DFT results

Formula; Case; Functional; Remark; Result
F occupying the oxygen site in a-InGaZnO₄; at an O site originally bonded to Ga at 1.84 Å, Ga at 1.88 Å, Zn at 2.03 Å; HSE06 (relaxed in HSE06); "a learned potential made the glass; not checked against measurements; one site in one model; includes a lasting rearrangement of the glass"; trap depth Ec − Et (+1/−1) -1.05 eV
bare α-quartz SiO2(0001), closed by siloxane bridges; "band of the antisymmetric deformation of CH3 bonded to C (mixed with the scissor of CH2 bonded to C and N; antisymmetric deformation of CH3 bonded to N; 10 modes per cell) at the reacting site after the step Hf(NEtMe)4 → Hf(NEtMe)3* + NEtMe*, 1.4 nm² cell"; r2SCAN+rVV10; "not checked against measurements; the product may have lower forms"; absolute IR intensity A per cell (E-field perpendicular to the surface) 18 km/mol